Simulation summary

crystal	symmetry	theory	remark	excess enthalpy over a mechanical mixture of P-62m PdZn5 and P-62m NiZn5 [meV/atom]
NiPdZn10	Imm2, orthorhombic	HSEsol+SOC	doubtful: it includes the strain energy of another functional's geometry	1.757